Computed values

low-density amorphous structure of InGaZnO₄ at 4.75 grams per cubic centimetre, O atom (neighbours In at 2.14 Å (which has 5 O), In at 2.16 Å (5 O), In at 2.18 Å (5 O), Zn at 2.29 Å (4 O)), defect-free, quenched sample 3, rearranged to a lower form, 1 eV broadening, energy scale calibrated to ZnO's measured peak by r2SCAN with half a core hole (remark: not checked against measurements; a learned potential made the glass) => O K-edge absorption intensity at the top of peak 1 of 3 (as a cross section) 1.12 Mb, σ_abs at O K-edge peak 2 of 3 0.91 Mb, O K-edge absorption cross section at the 3rd of 3 peaks 0.51 Mb